{"formula": "CdI2-type zirconium ditelluride", "case": "+3% uniaxial strain along [11-20], other dimensions held", "xc": "BEEF-vdW", "lowest ω_opt(Γ) (< 0 if imaginary) [cm^-1]": 91.51}
{"formula": "InSbSSe2", "sg": "P3m1", "xc": "LDA", "lowest ω_opt(Γ) (< 0 if imaginary) [cm^-1]": 43.92}
{"formula": "tetragonal ordered Ga0.75Al0.25P", "sg": "I-42m", "xc": "r²SCAN", "maximum zone-centre phonon frequency ω_max of the modelled cell [cm^-1]": 444.7}
{"formula": "cubic SnPb3O", "sg": "Pm-3m", "xc": "r²SCAN", "calculated Eg [eV]": 0.0}
{"formula": "Pb5S2Se2Te", "sg": "R3m", "case": "+1% uniaxial strain along [0001]", "xc": "PBEsol", "remark": "without LO-TO splitting", "top zone-centre optical mode [cm^-1]": 218}
{"formula": "Ga4Al3Sb4As3", "sg": "R3m", "xc": "TASK", "CBM effective mass [m0]": 0.09}
{"formula": "triclinic Zn2Au8ScHf", "sg": "P-1", "case": "at 4.5 GPa", "xc": "HSE06", "calculated Eg [eV]": 0.0}
{"formula": "orthorhombic VNbTa2S8", "sg": "Pmm2", "xc": "TM", "net magnetization [μ_B/atom]": 0.1}